First-principles data

DFT (PBE) run on AsLaP2 (C2/m), (010) biaxial strain, ε = +3% finished: average DOS within approximately ±0.2 eV of the Fermi level = 0.460 states/eV per atom, energy difference ΔE with respect to the unstrained lattice = 15.66 meV per atom, half-trace of the in-plane stress tensor (compression negative) = 3.614 GPa
PW91 run on WHfO4 (Cmmm), on the lattice of WTiO4 finished: average DOS within approximately ±0.2 eV of the Fermi level = 0.569 states/eV per atom
DFT (r2SCAN) run on InBi (indium bismuthide) (P6_3mc) (remark: doubtful) finished: average DOS within approximately ±0.2 eV of the Fermi level = 0.030 states/eV per atom
DFT (PBEsol) run on NaSbTe2 (P4/mmm) (remark: doubtful) finished: average DOS within approximately ±0.2 eV of the Fermi level = 0.288 states/eV per atom
DFT (PBE) run on Co3Fe4Pd (Cmmm), same cell size and shape as Fe4Co3Ni finished: average DOS within approximately ±0.2 eV of the Fermi level = 0.957 states/eV per atom, spin polarization near the Fermi level = -71.07 %, largest atomic spin magnetic moment = 2.752 μ_B
optB88-vdW run on MoReS2Se2 (P-6m2), +0.75% uniaxial strain along [11-20] finished: average DOS within approximately ±0.2 eV of the Fermi level = 0.518 states/eV per atom, energy difference ΔE with respect to the unstrained lattice = 0.662 meV per atom, applied uniaxial stress (σ > 0 for tension) = 0.991 GPa
revPBE+D3(BJ) run on BrPSr (I4mm) finished: average DOS within approximately ±0.2 eV of the Fermi level = 0.146 states/eV per atom
DFT (PBE) run on TaNb3C2N2 (Pmm2), -0.75% biaxial strain in the (100) plane (remark: doubtful: the k-mesh, or the interpolation on it, may be too coarse) finished: average DOS within approximately ±0.2 eV of the Fermi level = 0.453 states/eV per atom